First-principles data

We ran r2SCAN+rVV10 on a Cl atom (bonded to 3 W of the surface) of adsorbed atomic Cl on W(110) (clean surface) (surface coverage 0.88 nm⁻²) and found that its length of the shortest bond from chlorine to surface tungsten is 2.48 Å, its longest Cl–W bond length to the surface is 2.58 Å and its vertical offset Δz from the highest non-H atom of the pre-adsorption surface is 1.9 Å.